An H atom (neighbours Ga at 1.67 Å (which has 3 O), In at 1.88 Å (5 O); nearest O at 2.53 and 2.56 Å; H at 2.20 Å) at an O vacancy holding two H (charge 0; as two H on metals; the missing O was bonded to 1 In, 1 Ga and 2 Zn; nearest metals Ga at 1.8 Å, Zn at 2.0 Å, In at 2.2 Å, Zn at 2.3 Å and In at 3.6 Å) in amorphous phase of InGaZnO₄ (270 K/ps quench) was studied in r²SCAN (remark: such values missed their lab check, which had only other elements; a learned potential made the glass), where its quadrupole coupling C_Q of ²H equals 0.088 MHz and its field-gradient asymmetry η equals 0.02.